First-principles data

crystal	symmetry	case	functional	result
PdSeS	P2$_{1}$/c	-	PBEsol	cell parameter a 5.676 Å; theoretical density 5.989 g/cm³; mean nearest-neighbour distance 2.277 Å; conventional-cell β 90.60 °; minimum first-shell distance around S 2.114 Å; first-shell S bond distance (max.) 2.340 Å
Janus SnSSe	-	+2.4% [11-20] uniaxial strain	PBE+D3(BJ)	cell parameter a 3.762 Å; c 5.850 Å; theoretical density 5.244 g/cm³; mean nearest-neighbour distance 2.629 Å; minimum first-shell distance around Se 2.690 Å; first-shell Se bond distance (max.) 2.718 Å
Ni$_{4}$AgCuSn$_{2}$	R-3m	+0.75% [0001] uniaxial strain	PBEsol	cell parameter a 4.223 Å; c 21.01 Å; theoretical density 9.884 g/cm³; mean nearest-neighbour distance 2.544 Å; minimum first-shell distance around Sn 2.551 Å; first-shell Sn bond distance (max.) 3.005 Å
TaNb$_{5}$N$_{6}$	P-62m	+1.6% (0001) biaxial strain	PBEsol	cell parameter a 5.200 Å; c 5.465 Å; theoretical density 9.467 g/cm³; mean nearest-neighbour distance 2.198 Å; minimum first-shell distance around Ta 2.191 Å; first-shell Ta bond distance (max.) 2.191 Å
LuV$_{4}$Ag$_{3}$O$_{12}$	C2/m	-	PBE+U	cell parameter a 10.55 Å; lattice parameter b 7.829 Å; c 7.504 Å; conventional-cell β 134.4 °
Sn$_{3}$GeO$_{4}$	C2/m	at p = 3 GPa	rev-vdW-DF2	cell parameter a 23.11 Å; lattice parameter b 4.486 Å; c 5.042 Å; theoretical density 6.407 g/cm³; mean nearest-neighbour distance 2.074 Å; minimum first-shell distance around Ge 1.914 Å
WMoS$_{4}$	P-3m1	-	rev-vdW-DF2	cell parameter a 3.169 Å; c 24.74 Å; theoretical density 6.300 g/cm³; mean nearest-neighbour distance 2.413 Å
CsRbSiBrI$_{5}$	Imm2	+1.6% (001) biaxial strain	r2SCAN	cell parameter a 8.198 Å; lattice parameter b 8.250 Å; c 11.08 Å; theoretical density 4.257 g/cm³; mean nearest-neighbour distance 2.924 Å; minimum first-shell distance around Rb 4.009 Å
Lu$_{2}$Mn$_{2}$O$_{5}$	Pbam	-	PBE+U	cell parameter a 6.148 Å; lattice parameter b 11.48 Å; c 3.395 Å
SnGe	P6$_{3}$mc	-1.6% [11-20] uniaxial strain	PBE	cell parameter a 4.386 Å; c 7.210 Å; theoretical density 5.346 g/cm³; mean nearest-neighbour distance 2.675 Å; minimum first-shell distance around Ge 2.675 Å; first-shell Ge bond distance (max.) 2.696 Å
V$_{12}$AlSn$_{3}$	Pmmm	-	r2SCAN	cell parameter a 4.914 Å; lattice parameter b 4.934 Å; c 9.724 Å; theoretical density 7.004 g/cm³; mean nearest-neighbour distance 2.477 Å; minimum first-shell distance around V 2.259 Å
SnGe$_{2}$Si$_{3}$N$_{8}$	C2	-0.8% (001) biaxial strain	r2SCAN	cell parameter a 9.403 Å; lattice parameter b 6.734 Å; c 6.628 Å; theoretical density 5.026 g/cm³; mean nearest-neighbour distance 1.762 Å; minimum first-shell distance around Sn 1.972 Å